Crystal & Space group & System & expt. & Method & Remark & Surface energy γ [J/m²] \\
\hline
ordered Sc₀.₅Al₀.₅N(010) & Pna2₁, #33 & 6.8 Å thick layer & - & r2SCAN+rVV10 & - & 2.1 \\
NiCuSb2 & P-3m1 & (10-10) surface, 14.0 Å film & - & DFT (PBEsol) & - & 0.9 \\
ordered Cd₀.₅Zn₀.₅F₂(010) & Cmmm, #65 & 14.0 Å thick layer & - & DFT (PBE) & doubtful: it includes the strain energy of another functional's geometry & 0.5 \\
In2Al2N3P & Cm & (010) surface, 7.0 Å film & - & MACE-MPA-0+D3(BJ) (machine-learned potential) & - & 1.3 \\
ordered Hf₀.₂₅Zr₀.₂₅Ti₀.₅O₂(010) & Imm2, #44 & 10.1 Å thick layer & - & SCAN & doubtful: it includes the strain energy of another functional's geometry & 1.1 \\
MnS₂ (manganese disulfide) & Pa-3, #205 & (001) facet, 10.9 Å thick layer & - & DFT (PBEsol) & - & 1.2 \\
α-cristobalite silica(001) & P4₁2₁2, #92 & 7.1 Å thick layer & SiO2 (amorphous): mean surface energy 0.26 J/m² (siloxane (Si-O-Si) surface) & DFT (PBE) & - & 1.9 \\
YNbO₄ (yttrium niobate) & P2/c, #13 & (001) facet, 7.9 Å thick layer & - & r2SCAN meta-GGA & - & 1.0 \\
CuAu I(110) & - & 4.0 Å thick layer & - & WC & doubtful: it includes the strain energy of another functional's geometry & 1.4 \\
SnHfS₄(010) & Pc, #7 & 6.3 Å thick layer & - & DFT (PBEsol) & - & 0.5 \\
CuPt-ordered AlGaAs2 & R3m & (11-20) surface, 10.0 Å film & - & DFT (PBEsol) & - & 0.8 \\
Zr₃CN(0001) & R-3, #148 & 21.1 Å thick layer & - & DFT (PBEsol) & - & 3.0 \\
zinc-blende gallium bismuthide(110) & F-43m, #216 & 4.5 Å thick layer & - & vdW-DF-cx & - & 0.4 \\
ordered W₀.₅Mo₀.₅N(100) & Imm2, #44 & 5.7 Å thick layer & - & r2SCAN meta-GGA & doubtful: it includes the strain energy of another functional's geometry & 1.9 \\
Ru₂LaP₂(100) & I4/mmm, #139 & 8.1 Å thick layer & - & PET-OMAD-S (machine-learned potential) & - & 1.6 \\
NaCl-type thorium monosulfide(110) & - & 4.0 Å thick layer & - & r2SCAN meta-GGA & - & 1.3 \\